DFT results

CuCdC2O6 in R-3 by MACE-MPA-0 (machine-learned potential) => c11 124.6 GPa, c12 139.8 GPa, c13 64.26 GPa, c33 132.5 GPa, c44 -2.73 GPa
GeSn2C2 in R3m by PET-OMAD-S (machine-learned potential) => c11 206.8 GPa, c12 69.74 GPa, c13 21.55 GPa, c33 141.1 GPa, c44 -21.99 GPa
zinc silicon nitride in P-6m2 by PBE+D3(BJ) (remark: doubtful: the cell is unstable against strain in DFT) => c11 303.5 GPa, c12 365.4 GPa, c13 -0.60 GPa, c33 142.9 GPa, c44 7.43 GPa
PtNiSi in F-43m by PET-OMat-S (machine-learned potential) => c11 163.2 GPa, c12 175.3 GPa, c44 -34.65 GPa
CuRuIrNi in F-43m by PET-OMat-S (machine-learned potential) => c11 150.6 GPa, c12 275.4 GPa, c44 106.8 GPa
cadmium in Fm-3m by PET-OMat-S (machine-learned potential) => c11 57.75 GPa, c12 29.08 GPa, c44 -3.50 GPa
face-centered cubic tantalum by DFT (LDA) (remark: doubtful: the cell is unstable against strain in DFT) => c11 81.62 GPa, c12 276.0 GPa, c44 24.95 GPa
antifluorite Mg2Ge in Fm-3m, on the lattice of Mg2Si by DFT-PBE => c11 116.4 GPa, c12 26.04 GPa, c44 -0.75 GPa; vs measured: unstrained Mg2Ge (Fm-3m): C11 = 117.9 GPa, C12 = 23 GPa, C44 = 47 GPa (single crystal, 298 K, adiabatic)
MgGeSi2N4 in I-4 by MACE-MPA-0 (machine-learned potential) => c11 272.0 GPa, c12 114.7 GPa, c13 136.6 GPa, c33 172.9 GPa, c44 -602.9 GPa
NaCsGeF6 in F-43m by DFT-PBEsol => c11 38.92 GPa, c12 24.73 GPa
NbTlAlAs2 in P-4m2 by PET-OMat-S (machine-learned potential) => c11 42.51 GPa, c12 55.47 GPa, c13 18.20 GPa, c33 52.26 GPa, c44 -2.22 GPa
W2Ga3 in P4/m by PET-OMat-S (machine-learned potential) => c11 163.2 GPa, c12 163.9 GPa, c13 142.8 GPa, c33 190.0 GPa, c44 76.08 GPa